Simulation summary

chlorine-terminated Si(110) surface, reaction GeCl2(g) + Cl* → GeCl3* (insertion in a surface bond) at a surface Si atom, 1.25 nm² cell
functional: transition-state theory on rev-vdW-DF2//r²SCAN+rVV10
remark: not checked against measurements; includes the strain of a crowded layer
log10 of the rate of crossing the barrier in s⁻¹ (from the gas at 1 Torr, per free site, 400 °C): -10.8
log10 of the rate of crossing the barrier in s⁻¹ (from the gas at 1 Torr, per free site, 600 °C): -8.0
log10 of the rate of crossing the barrier in s⁻¹ (from the gas at 1 Torr, per free site, 800 °C): -6.2
log10 of the rate of crossing the barrier in s⁻¹ (from the gas at 1 Torr, per free site, 1000 °C): -5.0
log10 of the rate constant of crossing the barrier in s⁻¹ (from the adsorbed state, 400 °C): -2.5
log10 of the rate constant of crossing the barrier in s⁻¹ (from the adsorbed state, 600 °C): 0.8

gas-phase dissociative electron attachment e⁻ + ZrMe(OMe) → ZrMe + OCH3⁻
functional: CCSD(T)//ωB97X-D3(BJ)
remark: not checked against measurements; a ground state's spin is unsure; spin-contaminated
thermochemical threshold energy at 0 K: 3.44 eV

gaseous IF2, name: iodine difluoride
functional: ωB97M-V//ωB97X-D3(BJ)
I 5p share of the extra electron's orbital in the relaxed anion: 80 %
F 2p share of the extra electron's orbital in the relaxed anion: 19 %
root-mean-square radius of the extra electron's orbital in the relaxed anion: 1.6 Å

a-InGaZnO$_{4}$, In atom (bonded to 5 O; 3.51 Å from the defect) at interstitial H (charge -1; as H on metal; nearest metals Ga at 1.6 Å, Zn at 1.7 Å, In at 2.9 Å, Zn at 3.0 Å and Zn at 3.5 Å)
functional: r2SCAN
remark: such values missed their lab check, which had only other elements; a learned potential made the glass; usually not the lowest form at this charge; includes a lasting rearrangement of the glass
quadrupole coupling C_Q of ¹¹⁵In: 321 MHz
field-gradient asymmetry η: 0.39

one V atom on free-standing pristine monolayer 1H-WSe2
functional: HSE06+rVV10 on r²SCAN+rVV10 geometries
remark: not checked against measurements; the top is a crossing of two electronic states; a trap on the path costs more to leave; assumes that the spin changes freely
barrier to pass through the sheet from where it lands: 1.52 eV

AlH$_{2}$(CH$_{3}$O) on the Al-terminated (110) surface of Al$_{3}$Ta
functional: detailed balance with unit sticking on optB88-vdW//rev-vdW-DF2
remark: the same calculation in rev-vdW-DF2 missed its lab check on binding energies
log10 of the desorption rate constant in s⁻¹ (200 °C): -7.8
log10 of the desorption rate constant in s⁻¹ (300 °C): -3.4
log10 of the desorption rate constant in s⁻¹ (400 °C): -0.3

wurtzite AlN with 8.33% Lu on the cation sublattice, (0001) film at -1% biaxial strain, one quasi-random Al44Lu4N48 cell, lowest unconstrained path found for polarization reversal in 48 formula units
functional: PBEsol
remark: not checked against measurements
switching barrier: 79.7 meV per formula unit

EtOH adsorbed on bare cubic TaN(100), distorted, coverage 0.65 per nm², intact
functional: rev-vdW-DF2
remark: the same calculation in r2SCAN+rVV10 missed its lab check; the thin slab distorts; the surface is metastable, as it has a lower form
adsorption energy (negative if bound): -1.10 eV